When TiMoTaC3 [P3m1] (pressure: 4 GPa) is calculated with HSE06 hybrid DFT, the calculated energy gap is 0.0 eV.